Computed values

MACE-MPA-0 (machine-learned potential) gives LaYSbN2 [I4mm] (remark: doubtful: it relaxed to a cell whose proportions differ from the given one's by over 8%) a mean atomic volume of 22.9 Å3/atom.
PBEsol gives Mg5PdAl [P4/mmm] a mean atomic volume of 20.2 Å3/atom.
r²SCAN+rVV10 gives LiSr2AgO4 [P4/mmm] (+1.5% uniaxial strain along [001]) a mean atomic volume of 13.8 Å3/atom.
PBEsol+D3 gives CaS₃ [Aea2, #41] a mean atomic volume of 21.0 Å3/atom.
vdW-DF-C09 gives Cu₂GeSSe₂ [Cmc2₁, #36] a mean atomic volume of 20.8 Å3/atom.
r2SCAN predicts that ScInN2 [I41/amd] has a mean atomic volume of 12.1 Å3/atom.
optPBE-vdW predicts that FePt2Ni [P4/mmm] has a mean atomic volume of 13.9 Å3/atom.
HSE06 predicts that Ca₂ZnO₂Br₂ [C2/m, #12] has a mean atomic volume of 19.8 Å3/atom.